Calculated properties

## SrAl2HfO6 in P4/mmm, no. 123, pressure: 6 GPa
DFT (PBE) results
lowest optical phonon at the zone centre (negative if imaginary): -212.6 cm⁻¹

## CaZn3O4 in I-42m, no. 121
MACE-MPA-0 (machine-learned potential) results
lowest optical phonon at the zone centre (negative if imaginary): 128.9 cm⁻¹

## Nb2RhGa in Pmmm, no. 47
PET-OMat-S (machine-learned potential) results
lowest optical phonon at the zone centre (negative if imaginary): 94.53 cm⁻¹

## SnSi5 in P3m1, no. 156
DFT (PBE) results
lowest optical phonon at the zone centre (negative if imaginary): 68.64 cm⁻¹

## AlVO2Se2 in Cmmm, no. 65
PET-OMat-S (machine-learned potential) results
lowest optical phonon at the zone centre (negative if imaginary): -85.80 cm⁻¹

## fluorite TiO2 in Fm-3m
vdW-DF-cx results
lowest optical phonon at the zone centre (negative if imaginary): 114.7 cm⁻¹

## LaNi2 in P6/mmm, on the lattice of LaAg2
DFT (PBEsol) results
lowest optical phonon at the zone centre (negative if imaginary): -53.84 cm⁻¹

## AgAl in P2_13, no. 198
PET-OMAD-S (machine-learned potential) results
lowest optical phonon at the zone centre (negative if imaginary): 61.12 cm⁻¹